Simulation summary

| Formula | Symmetry | Case | Functional | Remark | Result |
|---|---|---|---|---|---|
| Ba2AuGa3Al4 | P-4m2 | - | r²SCAN+rVV10+SOC | - | electronic density of states near the Fermi level (within about 0.4 eV) 0.324 states/eV per atom |
| Cu5GaAl2 (100) | I4/mmm | 8.4 Å thick film | GGA-PBEsol | - | surface energy σ 1.24 J m-2 |
| VPO4F | C2/c | Ti_V defect, substituted fraction x = 1/4 | HSE | doubtful: it includes the strain energy of another functional's geometry | ΔE_sub -2.14 eV |
| C2NH8Br | P21/m | Ge_N defect, substituted fraction x = 1/4 | HSE06+D3 | - | lattice parameter a 4.594 Å; unit cell dimension b 5.816 Å; lattice constant c 9.527 Å; average of the 3 shortest interatomic distances from the doping site 1.572 Å; volume change per atom 10.57 % |